formula & symmetry & system & method & result & lab value \\
\hline
monoclinic Co2Au2O5 & C2/m, monoclinic & - & r2SCAN+U & density 8.12 g/cm³; E_hull (compound itself excluded from the hull) 138 meV per atom; electronic DOS g(E_F) 0.07 per eV per atom & - \\
triclinic ScHf3N5 & P-1, triclinic & - & r²SCAN & density 9.39 g/cm³; cohesive energy 7.10 eV/atom & - \\
Fe3Rh5Si2 & P4/mbm & - & r²SCAN & density 8.87 g/cm³; E_hull (compound itself excluded from the hull) 207 meV per atom; cohesive energy 5.38 eV/atom; electronic DOS g(E_F) 0.51 per eV per atom & - \\
triclinic Li10Fe6V(PO4)8 & P1, triclinic & - & r2SCAN+U & density 3.44 g/cm³; E_hull (compound itself excluded from the hull) 21 meV per atom & - \\
Cr2Te3 & P63/mmc & - & r2SCAN+rVV10 & density 6.42 g/cm³; cohesive energy 3.43 eV/atom; electronic DOS g(E_F) 0.196 per eV per atom & Cr2Te3 (P-31c): density = 7 g/cm³ \\
Tl2OsCOBr2F3 & P21/c & - & r2SCAN+rVV10 & density 6.51 g/cm³; E_hull (compound itself excluded from the hull) 28 meV per atom; cohesive energy 4.28 eV/atom & - \\
trigonal ZrIBr & P31m, trigonal & - & r²SCAN & density 5.27 g/cm³; E_hull (compound itself excluded from the hull) 97 meV per atom; cohesive energy 3.93 eV/atom & - \\
orthorhombic Sc2GaTiO6 & Pna21, orthorhombic & - & r2SCAN+U & density 4.34 g/cm³; E_hull (compound itself excluded from the hull) 31 meV per atom & - \\
monoclinic ordered Mg0.25Zn0.75S & C2, monoclinic & - & GGA-PBEsol & density 4.16 g/cm³; E_hull (compound itself excluded from the hull) 138 meV per atom & - \\
triclinic CsAg2Fe3F12 & P1, triclinic & - & r²SCAN & density 4.23 g/cm³; E_hull (compound itself excluded from the hull) 33 meV per atom; cohesive energy 4.07 eV/atom & - \\
tetragonal NbSe (niobium monoselenide) & P4/nmm, tetragonal & - & r2SCAN+rVV10 & density 7.45 g/cm³; E_hull (compound itself excluded from the hull) 241 meV per atom; cohesive energy 5.41 eV/atom; electronic DOS g(E_F) 0.84 per eV per atom & - \\
monoclinic SrFe2O3(O2) & P2/c, monoclinic & - & r2SCAN+U & density 4.91 g/cm³; E_hull (compound itself excluded from the hull) 66 meV per atom & - \\
orthorhombic Sc2O3 (scandia) & Pmma, orthorhombic & - & r²SCAN & density 3.81 g/cm³; cohesive energy 7.05 eV/atom & Sc2O3 (Ia-3): cohesive energy = 7.07 eV per atom (heats of formation); Sc2O3 (cubic, Ia-3): density = 3.86 g/cm³ (293 K) \\
monoclinic Cr2ZnGe & C2/m, monoclinic & - & r²SCAN & density 6.62 g/cm³; E_hull (compound itself excluded from the hull) 231 meV per atom; cohesive energy 2.90 eV/atom; electronic DOS g(E_F) 0.36 per eV per atom & - \\
monoclinic La2SiO4 & Pc, monoclinic & - & r²SCAN & density 5.37 g/cm³; E_hull (compound itself excluded from the hull) 58 meV per atom; cohesive energy 6.75 eV/atom & - \\
monoclinic CoCu2As4 & P2/c, monoclinic & nonmagnetic calculation & r2SCAN+rVV10 & density 6.93 g/cm³; cohesive energy 3.59 eV/atom; electronic DOS g(E_F) 0.356 per eV per atom & - \\